Computed values

compound, system, functional, remark, log₁₀ of the uptake-rate ratio of TiSi2(001) to HfO2 at 250 °C, log₁₀ of the uptake-rate ratio of TiSi2(001) to HfO2 at 400 °C, log₁₀ of the uptake-rate ratio of TiSi2(001) to HfO2 at 550 °C
adsorbate-free C54-TiSi2(001) with respect to amorphous HfO2 with 6.7 surface OH groups/nm², "initial uptake of MoO2Cl2 after the inhibitor 3-hexyne (100 Pa; a layer with a one-molecule gap in each cell wherever it stays), precursor partial pressure 10 Pa", transition-state theory on optB88-vdW//r2SCAN+rVV10 (no better than guessing on published processes), "r2SCAN+rVV10 missed its lab check on sticking probabilities; first steps on ideal surfaces, not a film's selectivity; one patch of a glass that a learned potential made; the slab has a lower form; this approach missed its lab check on selectivity; uptake on TiSi2(001) may be too high", 0.0, 0.0, 0.1